BaSrTi<sub>2</sub>O<sub>6</sub> (space group P4/mmm) (biaxially strained by +1.5% in the (001) plane, cell otherwise fixed) was studied in rigid-ion Morse (force field), where its strain energy equals 6.087 meV atom⁻¹ and its average in-plane stress (tensile positive) equals 5.016 GPa.